DFT (r2SCAN) run on IrAl3 (space group P63/mmc), Na3As-type structure, in shear on (0001) along [-12-10], other stresses relaxed (remark: past the first instability in r2SCAN) finished: volume change (at 21% shear strain) = 2.1 %, volume change (at 24.5% shear strain) = 3.0 %, volume change (at 28% shear strain) = 3.8 %, volume change (at 31.5% shear strain) = 4.6 %, volume change (at 35% shear strain) = 5.4 %
DFT (r2SCAN) run on WC (space group P-6m2), WC-type structure, under a constant hydrostatic pressure of 4 GPa, in shear on (0001) along [1-100], other stresses relaxed, stress and strain counted from the hydrostatic state finished: volume change (at 15.7% shear strain) = 1.7 %, volume change (at 17.5% shear strain) = 2.2 %, volume change (at 21% shear strain) = 3.2 %
DFT (r2SCAN) run on silicon carbide (space group F-43m), biaxial tension, ε_xx = ε_yy, σ_zz = 0, z ⊥ (111) finished: volume change (at 0.8% biaxial strain) = 1.5 %, volume change (at 2% biaxial strain) = 3.7 %, volume change (at 4% biaxial strain) = 7.4 %, volume change (at 6% biaxial strain) = 11.3 %, volume change (at 8% biaxial strain) = 15.2 %, volume change (at 10% biaxial strain) = 19.3 %
DFT (r2SCAN) run on ruthenium monosilicide (space group Pm-3m), relaxed [100] tensile loading at a fixed hydrostatic pressure of 8 GPa, with the pressurized crystal as the stress and strain reference (remark: past the first instability in r2SCAN) finished: volume change (at 10% tensile strain) = 4.6 %, volume change (at 10.9% tensile strain) = 4.8 %, volume change (at 12.5% tensile strain) = 4.9 %, volume change (at 15% tensile strain) = 5.1 %